Simulation summary

Within r²SCAN+rVV10//rev-vdW-DF2, the decomposition of surface-bound CH₃CHC(O)CHCCC to surface-bound CH₂CHC(O)CHCCC and hydrogen adatom on Ir(211) (remark: the same calculation in rev-vdW-DF2 missed its lab check) is found to have a forward activation barrier from the adsorbed reactant of 0.43 eV.

Within rev-vdW-DF2, the transition state for diffusion of N into the Si-terminated C54-TiSi2(111) surface (axes a < b < c, the most weakly bound atom of an adsorbed layer of 4.4 N atoms/nm² (3 per cell), with the others left on the surface, between its most stable site up to 2.15 Å deep and that 2.15 to 4.3 Å deep) (remark: the clean surface is partly reconstructed) is found to have a lower frequency of the two N modes orthogonal to the reaction coordinate in a rigid host of 466 cm⁻¹ and a higher of the two N vibrational frequencies perpendicular to the path (host atoms fixed) of 766 cm⁻¹.

the gas-phase ligand-exchange reaction Ir(CH₂CHCH₂)(CO)₃ + AlH₃ → IrH(CO)₃ + AlH₂(CH₂CHCH₂) was studied in transition-state theory with Eckart tunneling on ωB97M-V//ωB97X-D3(BJ) (remark: not checked against measurements), where its log10 P_rxn (per collision, T = 100 °C, high-pressure limit) equals -5.3, its log10 P_rxn (per collision, T = 200 °C, high-pressure limit) equals -5.0, its log10 P_rxn (per collision, T = 300 °C, high-pressure limit) equals -4.8 and its log10 P_rxn (per collision, T = 400 °C, high-pressure limit) equals -4.6.

Within PBEsol, a vacancy of Ag in Ag (space group Fm-3m) (in the lowest form on its migration path) (remark: this method missed its lab check) is found to have an isotropic elastic dipole (positive for lattice expansion) of -3.9 eV.